Calculated properties

* intermetallic CuAu (space group P4/mmm, #123), cleavage fracture on (110) planes, L10, fracture between atomic planes spaced 1.42 Å apart, exposing Cu on one face and Au on the other: r2SCAN+rVV10 on r2SCAN geometries (remark: not checked against measurements) work of cleavage into two relaxed (1×1) surfaces 3.35 J m-2, rigid decohesion energy (sum over both surfaces, no relaxation) 3.57 J m-2, critical stress σ$_{c}$ for rigid cleavage, estimated at the r²SCAN peak-stress opening 19.1 GPa
* lithium fluoride (LiF) (space group Fm-3m, #225), cleavage fracture on (211) planes, 5.64 Å × 6.91 Å simulation cell, separated along a stepped cut: HSE06 on r2SCAN geometries (remark: not checked against measurements; the clean faces are a reconstruction, which may need heat to form) relaxed work of separation W$_{sep}$ for the lowest-energy structure found with r2SCAN (both surfaces combined) 1.348 J m-2
* Ir (space group Fm-3m, #225), cleavage fracture on a (111) plane decorated with Mn_Ir substitutional defects, Mn areal density 3.91 nm⁻², i.e. 1 per 4 in-plane primitive cells, uncharged cell, interlayer spacing 2.22 Å at the cut: r2SCAN+rVV10 on r2SCAN geometries (remark: not checked against measurements) relaxed work of separation W$_{sep}$ (both surfaces combined) 5.79 J m-2
* Rh (space group Fm-3m, #225), cleavage fracture on a (111) plane decorated with Au_Rh substitutional defects, Au areal density 4.0 nm⁻², i.e. 1 per 4 in-plane primitive cells, uncharged cell, interlayer spacing 2.19 Å at the cut: PBEsol on rescaled r2SCAN geometries (remark: not checked against measurements; may be of another magnetic state) relaxed work of separation W$_{sep}$ (both surfaces combined) 4.21 J m-2
* iridium oxide (IrO$_{2}$) (space group P4$_{2}$/mnm, #136), cleavage fracture on (110) planes, rutile structure, cleaved between atomic layers 0.74 Å apart, both surfaces O-terminated: RPBE on rescaled r2SCAN geometries (remark: not checked against measurements; may be of another magnetic state) work of cleavage into two relaxed (1×1) surfaces 2.43 J m-2, rigid decohesion energy (sum over both surfaces, no relaxation) 2.62 J m-2, critical stress σ$_{c}$ for rigid cleavage, estimated at the r²SCAN peak-stress opening 26.3 GPa
* CuBe (space group Pm-3m), cleavage on the (111) plane, cut between atomic planes 0.77 Å apart, with Cu outermost on one side and Be on the other: r2SCAN meta-GGA (remark: not checked against measurements) work of cleavage into two relaxed (1×1) surfaces 4.54 J m-2, rigid decohesion energy (sum over both surfaces, no relaxation) 5.01 J m-2, σ$_{max}$ of the rigid traction–separation curve 28.8 GPa, opening δ at σ$_{max}$ 0.6 Å, unrelaxed cleavage energy per broken bond 0.32 eV
* Pt (space group Fm-3m, #225), cleavage fracture on (311) planes, 2.79 Å × 9.24 Å simulation cell, separated along a stepped cut: RPBE on rescaled r2SCAN geometries (remark: not checked against measurements) relaxed work of separation W$_{sep}$ for the lowest-energy structure found with r2SCAN (both surfaces combined) 3.02 J m-2
* Zr (space group P63/mmc), cleavage on the (10-11) plane, cut between atomic planes 2.06 Å apart: r2SCAN+rVV10 on r2SCAN geometries (remark: not checked against measurements; r2SCAN probably overstates the clean faces' magnetism) work of cleavage into two relaxed (1×1) surfaces 3.78 J m-2, rigid decohesion energy (sum over both surfaces, no relaxation) 3.89 J m-2, critical stress σ$_{c}$ for rigid cleavage, estimated at the r²SCAN peak-stress opening 15.9 GPa
* intermetallic CuZn (space group Pm-3m, #221), cleavage fracture on (111) planes, fracture surfaces ending in Zn and Cu layers respectively, originally 0.84 Å apart: r2SCAN+rVV10 on r2SCAN geometries (remark: not checked against measurements; may depend on the slab's thickness) work of cleavage into two relaxed (1×1) surfaces 3.80 J m-2
* palladium silicide (PdSi) (space group Pnma, #62), cleavage fracture on (100) planes, MnP-type structure, axes b < a < c, a corrugated cut whose sides interlock by 0.03 Å, with Pd outermost on both sides, reconstructed in a cell of 6.13 × 6.91 Å: RPBE on rescaled r2SCAN geometries (remark: not checked against measurements) relaxed work of separation W$_{sep}$ for the lowest-energy structure found with r2SCAN (both surfaces combined) 2.41 J m-2
* molybdenum phosphide (MoP) (space group P-6m2, #187), cleavage fracture on (0001) planes, WC-type structure, cut between atomic planes 1.59 Å apart, with P outermost on one side and Mo on the other, reconstructed in a cell of 6.47 × 6.47 Å at 60°: r2SCAN+rVV10 on r2SCAN geometries (remark: not checked against measurements) relaxed work of separation W$_{sep}$ for the lowest-energy structure found with r2SCAN (both surfaces combined) 5.57 J m-2
* aluminum oxide (Al$_{2}$O$_{3}$) (space group R-3c, #167), cleavage fracture on (10-14) planes, corundum-type structure, a cut that shares one atomic plane's atoms between the two sides, with O outermost on both sides: HSE06 on r2SCAN geometries (remark: not checked against measurements) work of cleavage into two relaxed (1×1) surfaces 4.42 J m-2
* intermetallic CoAl (space group Pm-3m, #221), cleavage fracture on (111) planes, 3.99 Å × 6.91 Å simulation cell, separated along a stepped cut: r2SCAN+rVV10 on r2SCAN geometries (remark: not checked against measurements) relaxed work of separation W$_{sep}$ for the lowest-energy structure found with r2SCAN (both surfaces combined) 6.46 J m-2
* intermetallic NiAl$_{3}$ (space group Pnma, #62), cleavage fracture on (001) planes, cementite-type structure, axes c < a < b, cut between atomic planes 1.10 Å apart, with Al outermost on both sides: PBEsol on rescaled r2SCAN geometries (remark: not checked against measurements) work of cleavage into two relaxed (1×1) surfaces 3.03 J m-2, rigid decohesion energy (sum over both surfaces, no relaxation) 3.28 J m-2, critical stress σ$_{c}$ for rigid cleavage, estimated at the r²SCAN peak-stress opening 20.5 GPa
* Mo (space group Im-3m), cleavage through a sheet of S on Mo sites in the (100) plane, 2.52 S per nm² or 1 per 4 primitive cells of the plane, neutral cell, cut between atomic planes 1.58 Å apart: r2SCAN+rVV10 on r2SCAN geometries (remark: not checked against measurements; r2SCAN probably overstates the clean faces' magnetism) relaxed work of separation W$_{sep}$ (both surfaces combined) 6.23 J m-2
* vanadium aluminum carbide (V$_{2}$AlC) (space group P6$_{3}$/mmc, #194), cleavage fracture on (0001) planes, MAX phase, cleaved between atomic planes 2.15 Å apart, V-terminated on one side and Al-terminated on the other: r2SCAN+rVV10 on r2SCAN geometries (remark: not checked against measurements; r2SCAN probably overstates the clean faces' magnetism) work of cleavage into two relaxed (1×1) surfaces 5.44 J m-2, rigid decohesion energy (sum over both surfaces, no relaxation) 5.48 J m-2, critical stress σ$_{c}$ for rigid cleavage, estimated at the r²SCAN peak-stress opening 32.6 GPa